First-principles data

Calculations on the (110) surface of La2NiSn4 (space group Amm2) (8.0 Å film) with HSE12s yield a calculated energy gap of 0.0 eV.

Calculations on ordered YAl₀.₅Ga₀.₅O₃ (space group P2₁/c) with r²SCAN yield an enthalpy of formation of -3.4 eV/atom.

Calculations on Y2Fe2CSn2 (space group C2/m) with PBEsol yield a D(E) averaged from about 0.4 eV below to about 0.4 eV above EF of 0.612 states/eV per atom.

Calculations on the (110) surface of WCrB2 (space group I41md) (6.4 Å film) with MS1 yield a D(E) averaged from about 0.4 eV below to about 0.4 eV above EF of 0.508 states/eV per atom.

With r2SCAN+rVV10, we obtain for a tungsten dopant on an antimony site (W_Sb) (5-fold site) in stibnite Sb₂S₃ (space group Pnma) (1 in 16) a ΔE_sub of 1.1 eV.

With r²SCAN, we obtain for BaMn3As3 (space group P63/m) (remark: doubtful: it relaxed to a cell whose proportions differ from the given one's by over 8%) a volume per atom of 23 A^3/atom.

With r²SCAN, we obtain for V substituting for Mn in theta-MnN (space group I4/mmm) (1 in 16) an a of 2.969 Å, a cell length c of 4.157 Å, an average nearest-neighbor distance at the 6-coordinate dopant site of 2.109 Å and a relative change in mean atomic volume of -0.398 %.

Calculations on Sr3AlO (space group Pm-3m) with PBEsol yield a D(E) averaged from about 0.4 eV below to about 0.4 eV above EF of 0.704 states/eV per atom, a Hill shear modulus of 22.08 GPa, a Young's modulus E in the Hill approximation of 56.56 GPa, a C11 of 59.12 GPa, a C12 of 34.94 GPa and a C44 of 33.03 GPa.

Calculations on the (001) surface of TiPt4 (space group Imma) (14.0 Å film) with PBEsol yield a surface energy γ of 2.1 J/m2.

With r²SCAN, we obtain for ZrTi4NbN6 (space group P3m1) a D(E) averaged from about 0.4 eV below to about 0.4 eV above EF of 0.404 states/eV per atom.

Calculations on a (110) film of RhPtPd2Ga2 (about 7 Å thick (on the ordered crystal's own axes), with Sn for the outermost Ga) with HSE06 yield a D(E) averaged from about 0.2 eV below to about 0.2 eV above EF of 0.362 states/eV per atom.

Calculations on a chlorine dopant on an oxygen site (Cl_O) (site 2 of 4) in VP₂O₇ (space group P1) (1 in 28) with DSH yield a calculated largest eigenvalue gap in the neighborhood of the Fermi level of 5.824 eV, a calculated HOMO-LUMO energy gap ΔEHL of 5.824 eV, a total magnetic moment per cell of 5 μB and a maximum spin magnetic moment on a single atom of 1.568 μB.